Calculated properties

When interstitial O at the Σ23 (5 -14 3)/(-5 -13 6) asymmetric GB of bcc Mo, θ = 40.5° (position 54 in the MLIP stability order of 86 sites (most stable = 1), coverage of 0.66 solute atoms per nm²) is calculated with r²SCAN + Landauer transport (remark: this method missed its lab check on pure metals' clean boundaries), the segregation-induced change in GB specific resistance is 0.079 fΩ m², the resistance–area product (RA) is 1.01 fΩ m², the mean electron reflection probability for incidence from the (5 -14 3) grain is 55.4 %, the mean electron reflection probability for incidence from the (-5 -13 6) grain is 54.7 % and the Landauer conductance per unit area is 0.5472 ×10¹⁵ S/m².
When TaO⁻ formation by electron attachment to gas-phase TaOF with loss of a neutral fluorine atom is calculated with PBE0-D3(BJ)//ωB97X-D3(BJ) (remark: not checked against measurements), the Eth (thermochemical, 0 K) is 4.99 eV.